Computed values

Zr8Bi (I4/mmm), neutral Zr vacancy (next to 1 Bi and 11 Zr), 27-atom cell, Zr-rich by HSE06 (remark: doubtful: it includes the strain energy of another functional's geometry) => formation enthalpy 2.37 eV
Ni12P5 (P-1), v(Ni)⁰ center (12-fold site), phosphorus-rich, 34 atoms/cell by PBEsol => formation enthalpy -0.07 eV
Sc4Y3N7 (R-3m), v(Y)⁰ center (site 1 of 2), 42-atom supercell, elemental reference states by MACE-MPA-0+D3(BJ) (machine-learned potential) => formation enthalpy 7.60 eV
In2PdRh (P4/mmm), C(i)⁰ center, 32-atom supercell, elemental reference states by MS-PBEl (remark: doubtful: it includes the strain energy of another functional's geometry) => formation enthalpy 3.58 eV
Ti6CuAl5 (Cmmm), neutral Ti-on-Al antisite (site 2 of 3), 36-atom cell, from the pure elements by PET-OMat-S (machine-learned potential) => formation enthalpy 1.08 eV
Sc3Ge4 (Cmcm), v(Ge)⁰ center (next to 3 Ge and 6 Sc), scandium-rich, 42 atoms/cell by HSE06 (remark: doubtful: it includes the strain energy of another functional's geometry) => formation enthalpy 0.16 eV
NiPtCoSi3 (R3m), v(Si)⁰ center (next to 1 Co, 3 Ni, 3 Pt and 3 Si), 24-atom supercell, elemental reference states by HSE06 (remark: doubtful: it includes the strain energy of another functional's geometry) => formation enthalpy 2.28 eV
Ag4LaMg5 (P4/mmm), Ag(Mg)⁰ center (site 2 of 3), 40-atom supercell, elemental reference states by MACE-MPA-0 (machine-learned potential) => formation enthalpy 0.05 eV